- Al3Ga5N6P2 (Cm, no. 8), C(P) (next to 3 Al and 1 Ga), 1 in every 4 substituted: DFT (r2SCAN) electronic density of states near the Fermi level (within about 0.4 eV) 0.058 states/eV per atom
- La3YSb3Bi (Immm): DFT (r2SCAN) formation energy from the elements -1.43 eV atom⁻¹